{"formula": "InGaZnO₄ glass", "case": "reaction Ga-O + CH3OH → Ga-OCH3 + H-O of one molecule with one Ga-O bond, at a 1.86 Å Ga–O bond taken as representative, attacked Ga coordinated to 5 O, leaving O to 2 Ga, 1 In and 1 Zn at angles of 91°, 100° and 158° to the bond", "xc": "transition-state theory on r2SCAN+rVV10", "remark": "not checked against measurements; a learned potential made the glass; other bonds change too; the search is unsure in glasses with a metal; the attacked bond doesn't fully break; includes a lasting rearrangement of the glass; no tunnelling or back reaction", "log10 of the reaction rate per bond in s⁻¹ at 400 °C, in equilibrium with the gas at 1 bar": -17.1, "log10 of the reaction rate per bond in s⁻¹ at 900 °C, in equilibrium with the gas at 1 bar": -8.4}
{"formula": "amorphous In-Zn mixed oxide with a molar In-to-Zn ratio of 5:1", "case": "O atom (bonded to 4 In; 2.36 Å from the defect) at an O vacancy with one H 2.3 Å away (charge -1; as H on metal; the missing O was bonded to 1 In and 2 Zn; the metals nearest to the vacant site are Zn at 1.5 Å, Zn at 1.6 Å, In at 1.8 Å, In at 3.0 Å and In at 3.7 Å)", "xc": "HSE06 on r2SCAN geometries", "remark": "such values missed their lab check; a learned potential made the glass; it may ionize in a larger cell; metals trap two of the electrons, and in HSE06 such forms are almost never as stable as charge +1", "nuclear quadrupole coupling constant C_Q of ¹⁷O [MHz]": -2.17}
{"formula": "Ruddlesden-Popper Sr4Ti3O10 with 2 Zr for Ti in 2 formula units", "case": "lowest arrangement found, stress-free, space group P21/c, the ideal Ruddlesden-Popper cell's axes a ≤ b, single domain at 0 K and fixed strain", "xc": "DFT (LDA)", "remark": "the same calculation in r2SCAN+rVV10 missed its lab check; the Ruddlesden-Popper cell can't hold tilts that may lower it", "dielectric constant along b between fields of ±1 MV/cm": 132, "b-axis polarization induced by an electric field of 1 MV/cm [μC cm⁻²]": 11.63, "ESD at 1 MV/cm along b [J/cm³]": 5.05}
{"formula": "adsorbed I atom on the Ru/Si-terminated RuSi(110) surface (CsCl-type lattice) pre-dosed with 7.2 Cl per nm²", "case": "slab area 0.97 × 10⁻¹⁴ cm² per cell", "xc": "rev-vdW-DF2", "remark": "the layer rearranges into a higher form than its reference, and a lower one may exist", "Bader charge on the adsorbate (net) [e]": -0.16, "work function change upon adsorption, ΔΦ [eV]": 0.00, "upper end of the adsorbate's harmonic vibrational spectrum [cm-1]": 132}